[hybrid DFT (HSE06)] tungstenite (WS₂) (P6₃/mmc, hexagonal), point defect La_W: shortest La–S separation, defect charge 0 = 2.67 Å, off-centre displacement of the La atom at charge 0 = 0.01 Å, shortest La–S separation, defect charge -1 = 2.67 Å, off-centre displacement of the La atom at charge -1 = 0.01 Å, shortest La–S separation, defect charge -2 = 2.67 Å, off-centre displacement of the La atom at charge -2 = 0.02 Å
[DD-RSH-CAM] 2H-MoS₂ (P6₃/mmc, hexagonal), point defect La_Mo: shortest La–S separation, defect charge 0 = 2.69 Å, off-centre displacement of the La atom at charge 0 = 0.01 Å, shortest La–S separation, defect charge -1 = 2.69 Å, off-centre displacement of the La atom at charge -1 = 0.01 Å, shortest La–S separation, defect charge -2 = 2.69 Å, off-centre displacement of the La atom at charge -2 = 0.02 Å
[r2SCAN+rVV10] 1T-HfS₂, point defect La_Hf: shortest La–S separation, defect charge +3 = 2.69 Å, off-centre displacement of the La atom at charge +3 = 2.45 Å, shortest La–S separation, defect charge -1 = 2.70 Å, off-centre displacement of the La atom at charge -1 = 0.62 Å